{"formula": "Al₆As₄SbP", "sg": "No. 8", "case": "(0 1 0) surface, 18.4 Å thin film", "xc": "PBEsol+D3(BJ)", "remark": "doubtful: it includes the strain energy of another functional's geometry", "surface energy [J/m²]": 1.06}
{"formula": "AlGaP₂", "sg": "No. 160", "case": "(11-20) surface, 7.8 Å thin film", "xc": "PET-MAD-S 1.6 (machine-learned potential)", "surface energy [J/m²]": 0.94}
{"formula": "Al (aluminum)", "sg": "No. 225", "case": "(0 0 1) surface, 8.1 Å thin film", "observed": "Al (Fm-3m): mean surface energy = 0.98 J/m² (solid-vapor surface)", "xc": "MEAM (force field)", "surface energy [J/m²]": 0.85}
{"formula": "Li₂O (lithium oxide)", "sg": "No. 225", "case": "(1 1 1) surface, 10.7 Å thin film", "xc": "PET-MAD-S 1.6+D3(BJ) (machine-learned potential)", "surface energy [J/m²]": 1.02}
{"formula": "MnCrTe₂", "sg": "No. 164", "case": "(11-20) surface, 6.1 Å thin film", "xc": "PET-OMat-S (machine-learned potential)", "surface energy [J/m²]": 0.51}
{"formula": "BiIn₂Ag₃O₆", "sg": "No. 12", "case": "(0 1 0) surface, 15.3 Å thin film", "xc": "PBEsol", "surface energy [J/m²]": 0.83}
{"formula": "trigonal Te", "sg": "P3121", "case": "(0001) surface, 9.9 Å film", "xc": "PBE", "surface energy [J/m²]": 0.35}
{"formula": "Ga₂InN₃", "sg": "No. 36", "case": "(1 0 0) surface, 14.9 Å thin film", "xc": "TPSS", "remark": "doubtful: it includes the strain energy of another functional's geometry", "surface energy [J/m²]": 1.66}
{"formula": "zincblende gallium nitride", "case": "(1 1 0) surface, 7.9 Å thin film", "xc": "Stillinger-Weber (force field)", "surface energy [J/m²]": 2.42}
{"formula": "GaAl4P4As", "sg": "R3m", "case": "(11-20) surface, 5.8 Å film", "xc": "LDA", "remark": "doubtful: it includes the strain energy of another functional's geometry", "surface energy [J/m²]": 1.07}
{"formula": "TaSiC₂", "sg": "No. 160", "case": "(11-20) surface, 6.4 Å thin film", "xc": "r2SCAN", "remark": "doubtful: it includes the strain energy of another functional's geometry", "surface energy [J/m²]": 1.96}
{"formula": "AlAg", "sg": "No. 166", "case": "(0001) surface, 9.0 Å thin film", "xc": "PET-OMat-S (machine-learned potential)", "surface energy [J/m²]": 0.84}
{"formula": "CdMgCs₂Br₆", "sg": "No. 164", "case": "(10-10) surface, 6.6 Å thin film", "xc": "PET-OMat-S (machine-learned potential)", "surface energy [J/m²]": 0.06}
{"formula": "alpha-ZrSi", "sg": "Pnma", "case": "(010) surface, 3.8 Å film", "xc": "PET-OMAD-S (machine-learned potential)", "surface energy [J/m²]": 2.03}
{"formula": "Sn₂AgAu", "sg": "No. 164", "case": "(10-10) surface, 3.7 Å thin film", "xc": "LDA", "surface energy [J/m²]": 0.71}
{"formula": "Zn₅S₂Se₂Te", "sg": "No. 44", "case": "(1 0 0) surface, 6.0 Å thin film", "xc": "PBEsol", "surface energy [J/m²]": 0.44}
{"formula": "Al₅AsSb₄", "sg": "No. 160", "case": "(11-20) surface, 8.6 Å thin film", "xc": "PBE+D3(BJ)", "remark": "doubtful: it includes the strain energy of another functional's geometry", "surface energy [J/m²]": 0.77}
{"formula": "HfTiO₄ (hafnium titanate)", "sg": "No. 12", "case": "(0 0 1) surface, 7.2 Å thin film", "xc": "PBE", "remark": "doubtful: it includes the strain energy of another functional's geometry", "surface energy [J/m²]": 0.75}
{"formula": "rock-salt MgS", "sg": "Fm-3m", "case": "(001) surface, 10.4 Å film", "xc": "PBEsol", "surface energy [J/m²]": 0.49}
{"formula": "rutile germanium dioxide", "sg": "No. 136", "case": "(0 0 1) surface, 7.3 Å thin film", "xc": "PBEsol", "remark": "doubtful: it includes the strain energy of another functional's geometry", "surface energy [J/m²]": 2.47}
{"formula": "SnKCsCl₆", "sg": "No. 216", "case": "(1 1 0) surface, 14.9 Å thin film", "xc": "WC", "remark": "doubtful: it includes the strain energy of another functional's geometry", "surface energy [J/m²]": 0.07}
{"formula": "PbZnS2", "sg": "Cm", "case": "(010) surface, 3.7 Å film", "xc": "PBE", "remark": "doubtful: it includes the strain energy of another functional's geometry", "surface energy [J/m²]": 0.10}
{"formula": "Au₂S₃ (gold(III) sulfide)", "sg": "No. 43", "case": "(0 1 0) surface, 3.6 Å thin film", "xc": "PBE+D3", "remark": "doubtful: it includes the strain energy of another functional's geometry", "surface energy [J/m²]": 0.81}
{"formula": "Zn₃HgS₄", "sg": "No. 8", "case": "(0 1 0) surface, 9.6 Å thin film", "xc": "SevenNet-0 (machine-learned potential)", "surface energy [J/m²]": 0.30}
{"formula": "BiSb₃Se₃Te₃", "sg": "No. 8", "case": "(0 1 0) surface, 8.3 Å thin film", "xc": "r2SCAN", "remark": "doubtful: it includes the strain energy of another functional's geometry", "surface energy [J/m²]": 0.21}
{"formula": "BiSrBaCl", "sg": "No. 123", "case": "(1 1 0) surface, 6.6 Å thin film", "xc": "PET-OMat-S (machine-learned potential)", "surface energy [J/m²]": 0.18}
{"formula": "IrWO5", "sg": "Amm2", "case": "(110) surface, 6.8 Å film", "xc": "PBE", "surface energy [J/m²]": 0.99}
{"formula": "PtTe", "sg": "No. 166", "case": "(11-20) surface, 7.9 Å thin film", "xc": "vdW-DF-C09", "remark": "doubtful: it includes the strain energy of another functional's geometry", "surface energy [J/m²]": 1.12}
{"formula": "CuScS₂", "sg": "No. 156", "case": "(11-20) surface, 3.8 Å thin film", "xc": "PBE", "surface energy [J/m²]": 0.42}
{"formula": "GaInO₃", "sg": "No. 148", "case": "(0001) surface, 18.6 Å thin film", "xc": "PBE+D3", "remark": "doubtful: it includes the strain energy of another functional's geometry", "surface energy [J/m²]": 1.44}
{"formula": "TiSiC₂", "sg": "No. 160", "case": "(11-20) surface, 9.5 Å thin film", "xc": "PW91", "remark": "doubtful: it includes the strain energy of another functional's geometry", "surface energy [J/m²]": 1.88}
{"formula": "KAuCl4", "sg": "I4/mcm", "case": "(100) surface, 10.6 Å film", "xc": "PET-OMAD-S+D3(BJ) (machine-learned potential)", "surface energy [J/m²]": 0.23}